O vacancy near the (11̄00)-oriented 4H-SiC/SiO₂ interface, 2.6 Å deep in the a-SiO₂ layer measured from interface 2, bonded to 2 Si
functional: HISS
remark: one site in one model; shallow levels aren't counted
stable charge state at the VBM of 4H-SiC: 2 e
stable charge state for EF at the 4H-SiC conduction band minimum: 0.00 e